According to AM05, MnMgSe₂ in P4̄m2 (remark: doubtful: it includes the strain energy of another functional's geometry) has an E_f of -0.67 eV per atom. At the HSE06 level, PdIr₄Sc₅ in P4/mmm (remark: doubtful: it includes the strain energy of another functional's geometry) shows an E_f of -1.22 eV per atom. At the PET-OMat-S (machine-learned potential) level, Co3Ni4 in R3 shows an E_f of 0.00 eV per atom. At the HSE06 level, PbSnCd₃Se₅ in R3m (remark: doubtful: it includes the strain energy of another functional's geometry) shows an E_f of -0.56 eV per atom.